{"formula": "alpha-quartz SiO2", "sg": "P3_221, #154", "case": "C-Ga pair (CO–GaSi), charge 0, spin 1/2, about C1 symmetry, nucleus: O with 2 Si at 1.60 to 1.61 Å, 2.86 Å from the atom with the most spin", "xc": "PBEsol on HSE06 geometries", "isotropic ¹⁷O hyperfine coupling a [MHz]": -11.0, "axial ¹⁷O hyperfine coupling b (A∥ = a + 2b) [MHz]": -2.46, "quadrupole coupling eQVzz/h of ¹⁷O [MHz]": -5.14, "net spin on the atom (in its Voronoi cell) [electrons]": 0.018}
{"formula": "monoclinic HfO2", "sg": "P2_1/c, #14", "case": "N-F pair (N_O–F_i), charge -1, spin 1/2, on the O site with 3 Hf at a mean 2.08 Å, about C1 symmetry, nucleus: O with 3 Hf at 2.04 to 2.09 Å, 2.44 Å from the atom with the most spin", "xc": "r2SCAN on HSE06 geometries", "remark": "this charge is never the stable one; in a test radical the isotropic part was over 25% off the all-electron value", "isotropic ¹⁷O hyperfine coupling a [MHz]": -36.1, "axial ¹⁷O hyperfine coupling b (A∥ = a + 2b) [MHz]": -12.6}